wurtzite gallium nitride (P63mc), manganese atom occupying a gallium lattice site, charge +2, spin 1, about C3v symmetry, nucleus: Mn with 4 N at 1.81 Å, part of the defect and with the most spin; PBEsol on HSE06 geometries (remark: transition-metal guests' couplings missed their lab check; the orbital term is left out, and may be large); ⁵⁵Mn isotropic hyperfine coupling constant: -84.8 MHz; uniaxial hyperfine parameter b of manganese-55 (defined by A∥ = a + 2b): 2.82 MHz
monoclinic hafnium oxide (P21/c), manganese atom occupying a hafnium lattice site, charge -2, spin 5/2, about C1 symmetry, nucleus: Mn with 7 O at 2.09 to 2.44 Å, part of the defect and with the most spin; HSE06 hybrid DFT (remark: transition-metal guests' couplings missed their lab check; the orbital term is left out, and may be large); ⁵⁵Mn isotropic hyperfine coupling constant: -168 MHz; uniaxial hyperfine parameter b of manganese-55 (defined by A∥ = a + 2b): -0.77 MHz
monoclinic IGZO (InGaZnO4) (P2/m), manganese atom occupying a gallium lattice site, Ga and Zn ordered in rows, charge 0, spin 2, about Cs symmetry, nucleus: Mn with 5 O at 1.90 to 1.97 Å, part of the defect and with the most spin; DD-PBE0 on HSE06 geometries (remark: transition-metal guests' couplings missed their lab check; the orbital term is left out, and may be large); ⁵⁵Mn isotropic hyperfine coupling constant: -133 MHz; uniaxial hyperfine parameter b of manganese-55 (defined by A∥ = a + 2b): -33.3 MHz